Simulation summary

Task: estimate the r²SCAN result for Ta8SbSe (space group Pmma, #51).
Answer: E_form -0.2 eV/atom

Q: What does r2SCAN+rVV10 give for CaGeAs (space group Cmcm, #63)?
A: The average volume per atom is 25 A^3/atom.

Task: estimate the GGA-PBEsol result for the (110) surface plane of NiZr4Ge (space group I422, #97) (ISPIN = 1).
Answer: surface energy γ 2.0 J m⁻²

Q: What does r²SCAN give for Ag8Al6RhHfF32 (space group P-1) (remark: the magnetic order is undecided)?
A: The net magnetization is 0.0 μB per atom.

Task: estimate the HSE06 result for Ti4Rb5O6F9 (space group C2/m, #12).
Answer: average volume per atom 15 A^3/atom

Q: What does r²SCAN give for W2VB4 (space group Immm, #71)?
A: The maximum magnetic moment on an individual atom is 0.46 μB, the magnetisation μ0M is 0.00 T, the magnitude of the spin polarization at the Fermi level is 0.00 % and the energy change from FM to the most stable non-FM ordering is -9 meV per magnetic atom.

Q: What does r²SCAN give for KBaPt4 (space group F-43m)?
A: The average volume per atom is 20 A^3/atom.

Task: estimate the DD-RSH-CAM with spin-orbit coupling result for SbO5P (space group P4/n, #85).
Answer: theoretical energy band gap 6.2 eV

Q: What does r²SCAN give for Sn2Zn2As3N (space group C2, #5)?
A: The net magnetization is 0.0 μB per atom.

Task: estimate the r2SCAN+rVV10 result for AuAlS2 (space group R-3m).
Answer: crystal density 6.25 g/cm3, decomposition energy (negative if stable) -39 meV atom⁻¹ and cohesion energy 4.28 eV/atom

Q: What does r2SCAN+rVV10 give for ZnCa3NaAsSe3 (space group P4/nmm, #129)?
A: The net magnetization is 0.0 μB per atom.

Task: estimate the r²SCAN result for Zr4C3O (space group Pm-3m, #221).
Answer: crystal density 6.78 g/cm3, decomposition energy (negative if stable) 42 meV atom⁻¹, cohesion energy 7.55 eV/atom and electronic DOS g(EF) 0.24 per eV per atom